Calculated properties

r²SCAN predicts that AlCoMnTa (F-43m, cubic) has a square of the largest thickness-shear coupling factor k of 0.5 %, a maximum effective transverse piezoelectric coefficient e31,f of 0.63 C m⁻² and a largest energy harvesting figure of merit e31,f²/ε of 0.83 GPa.
r²SCAN gives AgGaMg2S4 (I-42m, tetragonal) a square of the largest thickness-shear coupling factor k of 3.5 %, a maximum effective transverse piezoelectric coefficient e31,f of 0.27 C m⁻² and a largest energy harvesting figure of merit e31,f²/ε of 1.1 GPa.
r2SCAN+rVV10 and r2SCAN gives ordered W0.875Mo0.125Se2 (P-6m2, hexagonal) a square of the largest thickness-shear coupling factor k of 0.0 %, a maximum effective transverse piezoelectric coefficient e31,f of 0.03 C m⁻² and a largest energy harvesting figure of merit e31,f²/ε of 0 GPa.
r²SCAN gives B2BiHO5 (P3_1, trigonal) a square of the largest thickness-shear coupling factor k of 9.8 %, a maximum effective transverse piezoelectric coefficient e31,f of 0.77 C m⁻² and a largest energy harvesting figure of merit e31,f²/ε of 3.0 GPa.
r²SCAN predicts that ordered Mg0.5Zn0.5F2 (Pnc2, orthorhombic) has a square of the largest thickness-shear coupling factor k of 0.7 %, a maximum effective transverse piezoelectric coefficient e31,f of 0.18 C m⁻² and a largest energy harvesting figure of merit e31,f²/ε of 0.57 GPa.
r2SCAN+U and HSE06 predicts that K2MnO7V2 (P-42_1m, tetragonal) has a square of the largest thickness-shear coupling factor k of 0.3 %, a maximum effective transverse piezoelectric coefficient e31,f of 0.13 C m⁻² and a largest energy harvesting figure of merit e31,f²/ε of 0.33 GPa.
r2SCAN+U and HSE06 gives Cr2Ge4MgO12 (C2, monoclinic) a square of the largest thickness-shear coupling factor k of 3.7 %, a maximum effective transverse piezoelectric coefficient e31,f of 0.57 C m⁻² and a largest energy harvesting figure of merit e31,f²/ε of 4.4 GPa.
r²SCAN gives OSrTeZn (P6_3mc, hexagonal) a square of the largest thickness-shear coupling factor k of 5.3 %, a maximum effective transverse piezoelectric coefficient e31,f of 0.36 C m⁻² and a largest energy harvesting figure of merit e31,f²/ε of 1.3 GPa.